Computed values

Si: silicon with 2 B and 1 N added, and 2 Si removed, in charge state −1, structure d6d95c | Our DFT code (PBEsol) | energy from the start: -0.54 eV
Ta3O4F7 [C2/m] | HSE | calculated least direct gap: 6.09 eV
Th2UAl4 [Immm] | r²SCAN | largest atomic moment: 2.67 μB | magnetisation: 0.08 T | size of the spin polarisation at Fermi level: 1 % | lead of parallel spins over the best other order: -63 meV per magnetic atom
Bi5Cu3I12 [R3], no spin | r²SCAN | density: 5.83 g/cm³ | cohesive energy: 2.23 eV/atom
YCuOS [R-3m] | r2SCAN, with faces that a learned potential relaxed and DFT didn't | formation energy of a 5 nm particle, from slabs that a learned potential relaxed and DFT didn't: -2.163 eV per atom
tetragonal YPd2Ge2 [I4/mmm] | r²SCAN | calculated band gap: 0.0 eV
(111)-oriented orthorhombic HfIrSi surface [Pnma] | r²SCAN | surface energy: 2.4 J/m²
tetragonal SrRu2Ge2 [I4/mmm] | r²SCAN | magnetic moment: 0.0 μB per atom
(110)-oriented cubic LuPdPb surface [F-43m] | r2SCAN+rVV10 | surface energy: 1.3 J/m²
(100)-oriented cubic Ta3Sn surface [Pm-3n] | r²SCAN | surface energy: 2.3 J/m²
orthorhombic ReAlSi [Pnma] | r²SCAN | volume: 13 Å³ per atom
0.6-micron-thick Ga2AsP with 1E15/cm³ doping | VASP (mBJ) (remark: an upper limit) | log10 of the tunnelling current at breakdown: -20 A/cm²
monoclinic Li2ZnIn2O5 [Cm] | r²SCAN | density: 6.11 g/cm³
ATO-type AlAsO4 at 250 K and 2.5 bar | PBE-D3(BJ) | energy above the quartz form: 10.9 kJ/mol per T
rhombohedral ZrNbN2 [R-3m] | r²SCAN | density: 7.76 g/cm³ | cohesive energy: 6.95 eV/atom | states at Fermi level: 0.35 per eV per atom
TlLuO2Cl2 [P21/m] | HSE | calculated band gap: 3.0 eV
rhombohedral LaEu2O4Br [R-3m] | r²SCAN | magnetic moment: 1.5 μB per atom
GaP doped with cadmium to 3×10¹⁶ cm⁻³ and strained by +0.6% | effective-mass theory with HSE06 parameters and dopant level | binding energy: 60.6 meV | rms radius: 1.93 nm
3C-SiC:OV⁰ at ε = (+0.8, −1.2, 0)% | VASP (PBE, k-mesh) | zero-phonon line: 1.030 eV | Huang-Rhys factor S: 1.30 | radiative lifetime: 75.5 ns | Stark dipole along z: -1.16 D
tetragonal CsTl2TaTe4 [I-42m], face: (0 0 1) | PET-OMat, on slabs that it relaxed and DFT didn't | mean surface energy of the equilibrium shape, from slabs that a learned potential alone relaxed: 0.06 J/m² | share of the equilibrium shape on its main form of face, from slabs that a learned potential alone relaxed: 55 % | flatness of the equilibrium shape, from slabs that a learned potential alone relaxed: 1 | elongation of the equilibrium shape, from slabs that a learned potential alone relaxed: 1.11 | sphericity of the equilibrium shape, from slabs that a learned potential alone relaxed: 0.89 | share of the equilibrium shape on {001}, from slabs that a learned potential alone relaxed: 18 %
(100)-oriented tetragonal Ba2Ir surface [I4/mcm] | GGA-PBE | surface energy: 0.2 J/m²
rhombohedral ordered In0.5Ga0.5BO3 [R-3] | DD-r2SCANH with spin-orbit coupling | calculated band gap: 7.1 eV
GaN: GaN with 2 C and 1 Si added, and 1 Ga and 1 N removed, in charge state +2, structure 7ff24a | Our DFT code (PBEsol) | energy from the start: -0.31 eV
ZnInIO6 [P42nm], (110) surface, against: water | r2SCAN+rVV10 | semilocal ionisation energy: 8.52 eV | semilocal electron affinity: 7.24 eV
cubic strontium manganite (SrMnO3) [Pm-3m], transition: Néel | r2SCAN+U fit to orders, mean field | mean-field Néel temperature by the fit to orders: 239 K
dimerized surface of H3CO–Si–Si–Cl units strained by +2% | VASP (PBE, half hole) | Si 2p shift of the left atom: 0.75 eV
tetragonal CsLaBe4N4 [P4/mbm] | HSE | calculated least direct gap: 1.93 eV
monoclinic neodymium orthophosphate (NdPO4) [P21/c] | r2SCAN, with faces that a learned potential relaxed and DFT didn't | formation energy of a 5 nm particle, from slabs that a learned potential relaxed and DFT didn't: -3.158 eV per atom
TlSbO3 [Fd-3m] | HSE | calculated least direct gap: 1.30 eV
orthorhombic BaDy2NiO5 [Immm] | r²SCAN | mean surface energy of the equilibrium shape: 1.18 J/m² | flatness of the equilibrium shape: 1 | formation energy of a 5 nm particle: -2.958 eV per atom
Ba2IrTaO6 [Fm-3m] | HSE | calculated band gap: 3.3 eV
orthorhombic SrNi3Zn2 [Cmmm] | r²SCAN | volume: 15 Å³ per atom